Simulation summary

HISS gives a hydrogen interstitial neighboring magnesium replacing hafnium in HfZrO₄ (space group Pc) (μ_tot(q = 0) = 1 μB, μ_tot(q = -1) = 0 μB, q = -1 in a metastable atomic configuration) (remark: one charge is never the lowest (negative U); the host also self-traps holes; such barriers missed their lab check, and real ones can be far lower) a classical barrier to hole trapping by the defect in charge state -1, from configuration-coordinate curves of 0.00 eV and a ΔEb for h⁺ capture (Marcus), initial charge state -1 of 0.00 eV.
DD-r2SCAN gives tellurium replacing oxygen in bixbyite In₂O₃ (space group Ia-3) (total magnetic moment 0 μB for q = +2 and 1 μB for q = +1) (remark: one charge is never the lowest (negative U); the host also self-traps holes; such barriers missed their lab check, and real ones can be far lower) a classical barrier to hole trapping by the defect in charge state +1, from configuration-coordinate curves of 0.49 eV.
DD-r2SCAN predicts that carbon replacing nitrogen in Si₂N₂O (space group Cmc2₁) (total magnetic moment 1 μB for q = 0 and 0 μB for q = -1) (remark: such barriers missed their lab check, and real ones can be far lower) has a classical barrier to hole trapping by the defect in charge state -1, from configuration-coordinate curves of 1.92 eV and a ΔEb for h⁺ capture (Marcus), initial charge state -1 of 1.72 eV.
DD-r2SCAN gives germanium replacing gallium neighboring fluorine replacing nitrogen in GaN (total magnetic moment 1 μB for q = +2 and 0 μB for q = +1) (remark: one charge is never the lowest (negative U); the pair isn't bound at some charges; from an extrapolated curve; such barriers missed their lab check, and real ones can be far lower) a ΔEb for electron capture, q = +2 (classical, from potential energy curves along the configuration coordinate) of 0.29 eV.